First-principles data

[DFT (r2SCAN)] cubic ruthenium palladium silicide RuPdSi (space group F-43m, cubic): volume = 15 Å³ per atom
[DFT (PBEsol)] hexagonal C3 Mo1 Si2 (space group P63mc, hexagonal) (remark: without LO-TO splitting): highest zone-center phonon frequency = 817 cm⁻¹
[DFT (r2SCAN)] orthorhombic TiNbRu3Ga intermetallic (space group Amm2, orthorhombic), uniaxial strain ε = -1.5% along [001]: longest distance from Nb to its first shell of neighbours = 3.131 Å, mean transverse strain = 0.474 %
[HISS] orthorhombic C1 Ge2 Si5 (space group Pmm2, orthorhombic) (remark: doubtful): calculated smallest direct gap = 0.597 eV
[hybrid DFT (HSE06)] MoAgNi2 (space group I-4m2): lowest optical phonon at the zone centre (negative if imaginary) = 141.9 cm⁻¹
[TASK] rhombohedral Al1 B1 N2 (space group R3m, rhombohedral), +1.5% [0001] uniaxial strain, lateral dimensions fixed: calculated smallest direct gap = 5.024 eV
[DFT (r2SCAN)] cubic AgZnSn intermetallic (space group F-43m, cubic): formation energy = 0.1 eV per atom
[DFT (PBEsol)] monoclinic As2 Mg2 P1 Sb1 Si2 (space group C2, monoclinic), (001) plane strained biaxially by -1.5% (remark: doubtful): static dielectric constant = 13
[PBEsol+DMFT] Mo2GaC MAX phase (space group P63/mmc, hexagonal), (0001) plane strained biaxially by +1%: largest lasting moment of a d shell in the paramagnet = 0.105 μB, largest instantaneous moment of a d shell = 1.746 μB, mass enhancement of the quasiparticles = 1.096
[DFT (PBEsol)] rhombohedral Cd4 S4 Se1 Zn1 (space group R3m, rhombohedral) (remark: without LO-TO splitting): highest zone-center phonon frequency = 318 cm⁻¹
[LAK] rhombohedral Al1 As1 In4 Sb4 (space group R3m, rhombohedral): density of states within about 0.2 eV of the Fermi level = 0.030 states/eV per atom
[HSEsol] orthorhombic francium cesium iodide FrCs3I4 (space group Cmmm, orthorhombic): lowest optical phonon at the zone centre (negative if imaginary) = 18.47 cm⁻¹
[MACE-MPA-0 (machine-learned potential)] tetragonal La2 Mn2 O3 Te2 (space group I4/mmm, tetragonal), (100) plane strained biaxially by -1.6%: energy relative to the unstrained cell = 4.012 meV/atom, mean in-plane stress, positive in tension = -2.002 GPa
[RS-DDH] triclinic La1 Nb1 O6 Sr1 Zn1 (space group P1, triclinic), in the BaLaZnNbO6 lattice: calculated smallest direct gap = 5.434 eV
[r2SCAN+rVV10] tetragonal potassium copper vanadium oxide KCu2VO4 (space group I-42m, tetragonal): hole mass (harmonic mean over directions) = 1.003 m_e
[MACE-MPA-0 (machine-learned potential)] MnAl (space group P4/mmm), at 10 GPa (remark: without LO-TO splitting): highest zone-center phonon frequency = 312 cm⁻¹